Simulation summary

[PBEsol ΔSCF on r2SCAN geometries] diamond-cubic germanium, aluminum–fluorine defect pair (Al(Ge)–F(i)), at the measured lattice, charge -2, atom: Ge with 3 Ge at 2.41 to 2.47 Å, 1 Al at 2.45 Å and 1 F at 2.81 Å, 2.4 Å from the defect (remark: such values missed their lab check; one k-point can split like atoms by about 0.3 eV): Ge 2p core-level binding energy shift from the defect-free crystal = -0.90 eV